r²SCAN run on trigonal TaW2Si4N9 (P3m1) finished: net magnetic moment = 0.00 μB per atom
r2SCAN+rVV10 run on triclinic CH2O2F2·HF (P-1) finished: calculated band gap = 8.14 eV
r²SCAN run on orthorhombic Al3BC (Pnma) finished: formation energy = -0.20 eV per atom
r2SCAN+rVV10 run on tetragonal MgTlAlGeAs4 (I-4) finished: formation energy = -0.30 eV per atom
r2SCAN+rVV10 run on rhombohedral KSbTe2(01-12) (R-3m) finished: surface energy = 0.35 J/m²
r²SCAN run on NiCo2Te4 (C2/m) finished: formation energy = -0.12 eV per atom
r²SCAN run on MgNiSc6O12 (R-3) finished: shear modulus = 82 GPa, Young's modulus = 213 GPa
r2SCAN+rVV10 run on orthorhombic Sc2ZrAs2Se (Immm) finished: bulk modulus = 102 GPa
phonons at Γ and the response to a field (r2SCAN) run on Te8S (C2), temperature: 600, bands: hse06, carriers: holes, doping: 19 finished: static permittivity, as AMSET was given it = 21.8, polar phonon's effective energy = 12 meV
HSE06 run on trigonal Cd2(CN2)F2 (P-3m1) finished: net magnetic moment = 0.00 μB per atom
time-dependent r2SCAN run on Sr2N (R-3m) finished: main peak of electron energy loss by TDDFT = 11.0 eV
HSE06 run on Cs2BiSb (P21/c) finished: lattice thermal conductivity in its best direction at 300 K by the Boltzmann equation in HSE06 = 0.40 W/(m K)
r²SCAN run on orthorhombic CuNi6O12 (copper nickel oxide) (Imm2) finished: volume = 9.9 Å³ per atom
r²SCAN run on cubic K12Al2O5 (potassium aluminum oxide) (F-43m) (remark: the magnetic order is undecided) finished: largest atomic moment = 0.12 μB, magnetisation = 0.00 T, size of the spin polarisation at Fermi level = 12 %
r²SCAN run on monoclinic Cs2Sr2SbAsO6 (P21) finished: volume = 23.2 Å³ per atom
r2SCAN+rVV10 run on hexagonal Zr10Sn3Te3 (zirconium tin telluride) (P-62m), spin polarisation off finished: formation energy = -0.69 eV per atom
r²SCAN run on tetragonal Ca-Zr-Ir compound Ca13Zr2Ir2 (I4/mmm) finished: largest atomic moment = 0.05 μB, magnetisation = 0.02 T, size of the spin polarisation at Fermi level = 7 %
r²SCAN run on Zr2CN (P63/mmc) finished: redness a* less yellowness b* = 4.0
r²SCAN run on hexagonal MnSi2CN2 (P63mc) finished: density = 3.95 g/cm³, cohesive energy = 5.71 eV/atom
MS2 run on triclinic Y2AgBiAl2Ti2O12 (P1) finished: formation energy = -2.81 eV per atom
the Boltzmann equation for a metal (on r2SCAN's electron-phonon coupling, with PBEsol's spin-orbit correction) run on orthorhombic HfTi2N (hafnium titanium nitride) (Cmmm), spin-orbit: if heavy finished: phonon-limited resistivity at 300 K in r2SCAN, with any correction for spin-orbit coupling = 21.97 μΩ cm, phonon-limited resistivity at 300 K along the best direction = 18.42 μΩ cm, ratio of the highest to the lowest resistivity by direction = 1.70, mean free path of electrons at 300 K in r2SCAN, with any correction for spin-orbit coupling = 8.8 nm, Drude lifetime of the electrons at 300 K in r2SCAN, with any correction for spin-orbit coupling = 17.7 fs, resistivity at 300 K of a square wire 8 nm wide in r2SCAN, with any correction for spin-orbit coupling = 35.1 μΩ cm
r²SCAN run on monoclinic Na2S3 (sodium sulfide) (C2/c) finished: electronic permittivity by r2SCAN = 4.39
r²SCAN run on tetragonal Pb2TiO4 (lead titanium oxide) (P42/mbc), (110) surface finished: surface energy = 0.38 J/m²
r²SCAN run on hexagonal Mg2HfB6 (magnesium hafnium boride) (P6/mmm) finished: resistivity at 300 K = 10.6 μΩ cm
r²SCAN run on rhombohedral Cr2O3 (chromium oxide) (R-3c) finished: formation energy = -2.44 eV per atom [measured: formation enthalpy = -2.3624 eV/atom (298 K)]
r²SCAN run on tetragonal La-Ni-In compound La2Ni2In (P4/mbm) finished: ratio of the second-greatest to the greatest of the three principal plasma energies = 0.83, share of sunlight that a flat surface absorbs = 39 %, transmittance of daylight through a film 10 nm thick = 24 %, plasmonic quality −ε1/ε2 at 633 nm = 0.17, reflectance at 633 nm = 58 %, contrast of the reflectance between polarisations at 633 nm = 5 points
r²SCAN run on tetragonal LiTi4O5 (lithium titanium oxide) (I4/m) finished: shear modulus = 96 GPa, Young's modulus = 248 GPa
r2SCAN+rVV10 run on MgBe2Te3 (Cc) finished: net magnetic moment = 0.00 μB per atom
r²SCAN run on tetragonal PbLa2MnS5 (lead lanthanum manganese sulfide) (I4/mcm) finished: volume = 23.9 Å³ per atom
r2SCAN+rVV10 run on orthorhombic SOF2 (Pmn21) finished: volume = 15.4 Å³ per atom
PBEsol run on cubic Sr-Ga-Sn compound Sr4Ga10Sn13 (I-43m) finished: volume = 27.6 Å³ per atom
Boltzmann equation in PET-MAD, on a structure that the potential relaxed and DFT didn't run on Rb2AgIn3Te6 (C2/c), temperature: 300 finished: mean width of the phonons, as a share of their frequency, at 300 K by the Boltzmann equation in a learned potential = 9.00 %